Crystal, System, Method, Remark, Conduction band minimum below the vacuum level [eV]
ordered W₀.₅Mo₀.₅S₁.₅Se₀.₅, "free-standing 2D crystal, uniaxial ΔL/L0 = -1% along the in-plane direction orthogonal to a shortest lattice vector", revTPSS, doubtful, 4.17
CrOCl, "sheet, +0.5% uniaxial strain in its plane, at right angles to a shortest lattice vector", HSE, -, 4.29
Bi₂Ge₂S₅, "free-standing 2D crystal, using the Ge₂Bi₂Se₅ cell parameters", LDA, -, 5.80
BiInSnTe₄, free-standing 2D crystal, HSEsol, doubtful, 4.88
zirconium triselenide, "free-standing 2D crystal, in-plane εxx = εyy = +1.2%", r²SCAN, -, 4.65
arsenic selenide, "free-standing 2D crystal, in-plane εxx = εyy = +1.2%", r²SCAN, -, 4.60
ordered GeSe₀.₅Te₀.₅, "free-standing 2D crystal, in-plane εxx = εyy = -0.75%", GGA-PBEsol, doubtful, 3.57
thorium nitride iodide, free-standing 2D crystal, PBEsol+U, -, 3.30
Hf3TiS8, sheet, HSE, -, 5.28
aluminium oxychloride, "free-standing 2D crystal, using the VOCl cell parameters", HSEsol, -, 2.39
InScSnTe₄, free-standing 2D crystal, r²SCAN, doubtful, 4.75
PbSe₂Sn, free-standing 2D crystal, r²SCAN, doubtful, 4.03
Sb₃ScSe₄Te₂, "free-standing 2D crystal, uniaxial ΔL/L0 = +3% along the in-plane direction orthogonal to a shortest lattice vector", LAK, doubtful, 4.60
Se₈Sn₃Ti, "free-standing 2D crystal, uniaxial ΔL/L0 = +1.5% along the in-plane direction orthogonal to a shortest lattice vector", HSE, -, 5.74
WMoS3Te, sheet, WC, doubtful, 4.58
SnGeO4, sheet, HSE, -, 5.00
ordered SnSe₀.₅Te₀.₅, "free-standing 2D crystal, in-plane εxx = εyy = +1.2%", HSE, -, 3.43
ordered GeSe₀.₇₅Te₀.₂₅, free-standing 2D crystal, HSEsol, -, 3.30
ZrS2, sheet, LDA, -, 5.58
CdSn5O6, sheet, WC, doubtful, 3.13
tin(II) telluride, free-standing 2D crystal, LDA, -, 3.67
americium oxychloride, free-standing 2D crystal, rev-vdW-DF2+U+SOC, -, 4.11
ordered GaTe₀.₂₅Se₀.₂₅S₀.₅, "free-standing 2D crystal, ε = +1.5% along the shortest lattice translation, zero transverse strain", GGA-PBEsol, doubtful, 4.22
ordered W₀.₅Mo₀.₅O₃, "free-standing 2D crystal, in-plane εxx = εyy = -0.8%", HSE, doubtful, 6.63
FIPb, free-standing 2D crystal, r²SCAN-L, -, 4.09
aluminum monoselenide, "free-standing 2D crystal, in-plane εxx = εyy = +1%", r²SCAN, -, 3.76
Bi₂Ge₂Se₅, "free-standing 2D crystal, in-plane εxx = εyy = -0.5%", GGA-PBEsol, -, 4.80
WMo2S6, sheet, HISS, -, 4.33
GeS₃Sn, free-standing 2D crystal, SCAN, -, 3.64
indium(III) bromide, free-standing 2D crystal, HSEsol, -, 4.06
B₃GaN₂P₂, "free-standing 2D crystal, uniaxial ΔL/L0 = -1% along the in-plane direction orthogonal to a shortest lattice vector", HSEsol, doubtful, 3.31
antimony sulfide, "free-standing 2D crystal, uniaxial Δa/a0 = +0.8%, with a the shortest lattice vector", TPSS, -, 4.14